Calculated properties

When an unsupported 5-cation-layer Hf₀.₅Zr₀.₅O₂ (101) slab cleaved from the tetragonal P42/nmc phase (indexed on a 3.6 × 3.6 × 5.2 Å cell, Hf and Zr in alternate planes, bare) is calculated with r2SCAN+rVV10 (remark: not checked against measurements), the average bond length in cation layer 1 from the surface (averaged over both surfaces) is 2.159 Å, the average bond length in cation layer 2 from the surface (averaged over both surfaces) is 2.157 Å and the average bond length in cation layer 3 from the surface (averaged over both surfaces) is 2.157 Å.

When trifluoroacetylacetone (enol) adsorbed on Si(100)-(2×1), with one H on each dimer atom (coverage 0.85 per nm², intact) is calculated with r2SCAN+rVV10 (remark: at best metastable, as a reacted form is lower in r2SCAN+rVV10), the total Bader charge summed over the adsorbate atoms, net of nuclear charge is -0.04 e and the VL shift upon adsorption is -0.23 eV.

We ran HSE06 (partly with r2SCAN force constants) + T-matrix and Boltzmann transport on the point defect La(Hf) in monoclinic HfO₂ (charge -1, no free-carrier scattering, 1e20 defects/cm³) (remark: the same calculation in r2SCAN missed its lab check on dopants that give free carriers; the host's anharmonic force constants fit less well than usual) and found that its average mass-only phonon-defect scattering rate at 1.5 THz is 0.059 ns⁻¹, its average mass-only phonon-defect scattering rate at 2 THz is 0.21 ns⁻¹, its average mass-only phonon-defect scattering rate at 3 THz is 1.8 ns⁻¹, its average mass-only phonon-defect scattering rate at 4 THz is 7.2 ns⁻¹, its average mass-only phonon-defect scattering rate at 6 THz is 11 ns⁻¹ and its average mass-only phonon-defect scattering rate at 8 THz is 11 ns⁻¹.

When the reaction OH(surface) + HF(g) → F(surface) + H2O(g) on surface-hydroxylated hexagonal La₂O₃(0001) with a rearranged, OH-bearing structure, after replacement of 0.8 × 10¹⁴ OH/cm² with F (1.20 nm² cell) is calculated with r2SCAN+rVV10 (remark: not checked against measurements), the coverage-averaged reaction energy, 0 → this coverage is -0.93 eV.

When the point defect Ga(As) in zinc blende GaAs (space group F-43m) (charge +1, spin 3/2, about Td symmetry, nucleus: Ga with 3 As at 2.44 Å and 1 Ga at 2.56 Å, 2.56 Å from the atom with the most spin, mean of 4 alike) is calculated with DD-PBE0 on HSE06 geometries (remark: the ground state is unsure; the isotropic part lacks core polarization), the A_iso(⁶⁹Ga) is 59.4 MHz and the b(⁶⁹Ga) (axial hf term, A∥ = a + 2b) is 19.0 MHz.

We ran optB88-vdW//r2SCAN+rVV10 on the reaction SiMe2(nBu)(NMe2) → C8H20NSi* + H* (by C-H scission; SiMe2(nBu)(NMe2) = butyl(dimethylamino)dimethylsilane) on bare W(110) (1.13 nm² cell) (remark: not checked against measurements) and found that its ΔE_rxn (separated reactants → adsorbed products, surface annealed) is -2.37 eV.

When SiFI(ads) on NiSi(111) with Ni/Si termination is calculated with rev-vdW-DF2 (remark: the surface itself rearranges; an adsorbate has partly split), the q_Bader(ads) is -0.23 e, the work-function difference between the surface with and without the adsorbate, one adsorbate per 1.16 nm² is 0.07 eV and the highest adsorbate normal-mode frequency (harmonic approximation) is 805 cm-1.

When a single Mo atom adsorbed on the Ru(0001) surface at 1/4 ML S coverage is calculated with transition-state theory on RPBE (remark: not checked against measurements; the added element's arrangement is assumed; the prefactor is assumed, and may be tenfold off), the hopping rate per path in the easiest direction at 25 °C is 0.073 s⁻¹, the hopping rate per path in the easiest direction at 100 °C is 58 s⁻¹, the hopping rate per path in the easiest direction at 250 °C is 130000 s⁻¹ and the hopping rate per path in the easiest direction at 400 °C is 9.5e+06 s⁻¹.

We ran DFT-r2SCAN on self-trapped holes (a peroxide at charge +2) in amorphous In-Ga oxide (In:Ga = 1:5) (on atoms within a few Å of an O site at the top of the valence band, originally bonded to Ga at 1.77 Å, Ga at 1.81 Å) (remark: a learned potential made the glass; not checked against measurements, and a related check on crystals missed; a single hole may be bound too weakly; one site in one model; the holes would rather be in the valence band) and found that its transition level ε(+/2+) measured down from the CBM is 1.79 eV, its transition level ε(0/+) measured down from the CBM is 1.72 eV, its transition level ε(+/2+) measured from the VBM is -0.11 eV and its transition level ε(0/+) measured from the VBM is -0.04 eV.

We ran binary-encounter-Bethe (BEB) theory on Hartree-Fock orbitals with an ωB97M-V threshold on gaseous Ir(MeCp)(C2H4) (name: (ethylene)(methylcyclopentadienyl)iridium) (remark: not checked against measurements; Hartree-Fock's electronic state may differ from DFT's) and found that its maximum total electron-impact ionization cross section is 25.1 Å² and its position of the maximum in the electron ionisation cross-section is 73 eV.

We ran rev-vdW-DF2 on the elementary step cyclo[C(CHCH₃)CHCHCHCHCH]* + O* -> cyclo[C(CHCH₂)CHCHCHCHCH]* + OH* on the Mo(111) surface (remark: not checked against measurements) and found that its reaction energy at infinite separation of the adsorbed species is 0.31 eV.

We ran TASK on r2SCAN geometries on the (111) CTB in ZnS (space group F-43m) (a rotation twin, under 2% compressive biaxial strain in the plane, repeated every 34 Å) (remark: not checked against measurements; a shift away from the gap comes only from the repetition) and found that its calculated BGN is -0.005 eV, its valence-band offset relative to the perfect crystal (positive when the edge is higher) is 0.002 eV and its conduction-band-edge shift with respect to the defect-free crystal, ΔE_CBM is 0.006 eV.